Simulation summary

Al2 In2 S3 Se1, two-dimensional structure
functional: PBEsol+D3
electron effective mass m*: 0.71 m0

PtNiSb4 (space group P2/m), (110) surface, 9.5 Å film
functional: r2SCAN-L
average DOS within approximately ±0.2 eV of the Fermi level: 0.347 states/eV per atom

Br1 Po1 Rh1, neutral V(Po) in a sheet, 36 atoms per supercell
functional: TM
remark: doubtful
ionization energy: 4.81 eV

Ag1 O3 Se1, neutral Se(Ag) in a sheet, 20 atoms per supercell
functional: TM
remark: doubtful
workfunction: 5.46 eV

ScMn4P2 (space group P42/mnm), (001) surface, 9.1 Å film
functional: r²SCAN
remark: doubtful
average DOS within approximately ±0.2 eV of the Fermi level: 0.787 states/eV per atom

La4 P2 Sb1 Se1 (space group #10), neutral P(Sb), 32 atoms per supercell
functional: HSE
average DOS within approximately ±0.4 eV of the Fermi level: 0.257 states/eV per atom

Sr2AlGeP (space group P21/m), (010) surface, 4.2 Å film
functional: DFT-LDA
remark: doubtful: it includes the strain energy of another functional's geometry
specific surface energy: 0.74 J m-2

Mg2 Mn1 O3 (space group #12)
functional: PBEsol+DMFT
maximum long-time d-shell magnetic moment in the paramagnetic phase: 4.843 μB
largest equal-time local magnetic moment of any d shell: 4.858 μB

Co1 Mn8 (space group #139)
functional: PBEsol+DMFT
remark: not the ground state
maximum long-time d-shell magnetic moment in the paramagnetic phase: 0.630 μB
largest equal-time local magnetic moment of any d shell: 2.124 μB
m*/m_band: 1.768

Ga1 Rh1 V2 (space group #139), In(Ga), sublattice concentration 1/8
functional: PET-OMAD-S (machine-learned potential)
substitution energy: 1.33 eV

Nb3 Te2 (space group #139), two-dimensional structure, thickness 1 layer
functional: DFT-LDA
average DOS within approximately ±0.2 eV of the Fermi level: 0.480 states/eV per atom

Ba1 Mg1 Pd1 Sr1 (space group #160), (11-20) surface, t_film = 4.6 Å
functional: r²SCAN
theoretical band gap E_g: 0.00 eV

copper nitride (Cu3N) (space group #221), Mo(Cu), sublattice concentration 1/24
functional: r²SCAN
unit-cell parameter a: 3.809 Å
mean distance between the dopant and its 2 nearest neighbours: 1.973 Å
lattice volume change on a per-atom basis: 1.560 %

Al2 Se6 Zn3 (space group #146), S(Se) (site 1 of 4), sublattice concentration 1/24
functional: DFT-LDA
theoretical largest E_g near the Fermi energy: 1.745 eV
theoretical HOMO-LUMO gap: 1.745 eV

Co8 Fe1 Mn10 Ni1 (space group #139)
functional: MEAM (force field)
highest Γ-point phonon frequency of the simulation cell: 263.0 cm-1
energy of mixing ΔE_mix (reference states: Mn5FeCo4 and Mn5NiCo4, both in space group P4/mmm): -4.598 meV atom⁻¹

Pt2Ni3Al5 (space group P4/mmm), (101) surface, 5.8 Å film
functional: BEEF-vdW
theoretical band gap E_g: 0.00 eV

As2 Cu3 K3 (space group #166), neutral V(K) (18-fold site), 32-atom simulation cell, with respect to the elemental phases
functional: PET-OMat-S (machine-learned potential)
formation energy: 0.95 eV

Bi3 Ga3 Y10 (space group #189), neutral V(Y) (next to 2 Bi, 3 Ga and 10 Y), 32 atoms per supercell
functional: r2SCAN+SOC
average DOS within approximately ±0.4 eV of the Fermi level: 0.753 states/eV per atom

Pt1 Te1 Y2 (space group #166), (11-20) surface, t_film = 10.2 Å
functional: r2SCAN+SOC
average DOS within approximately ±0.2 eV of the Fermi level: 0.521 states/eV per atom

TiNbMnRu, (110) film, about 9 Å thick, with Re for the outermost Mn
functional: r²SCAN
workfunction: 4.73 eV

Mn4 Rh1 Ta5 (space group #123), (101) surface, t_film = 11.8 Å
functional: r2SCAN+rVV10
net spin moment: 0.37 μB per atom

Co2 Ta1 (space group #227)
functional: HSE
remark: doubtful: the cell isn't fully relaxed
average DOS within approximately ±0.4 eV of the Fermi level: 0.584 states/eV per atom
spin polarisation near the Fermi level: -22.06 %
largest atomic spin magnetic moment: 2.257 μB

Al3 Ga1 In4 N8 (space group #8), neutral V(N) (site 3 of 8), 32-atom simulation cell, with respect to the elemental phases
functional: HSE
remark: doubtful: it includes the strain energy of another functional's geometry
formation energy: 4.07 eV

Rh6 Si4 Y1 (space group #187), neutral V(Si) (9-fold site), 33-atom simulation cell, with respect to the elemental phases
functional: AM05
remark: doubtful: it includes the strain energy of another functional's geometry
formation energy: 5.06 eV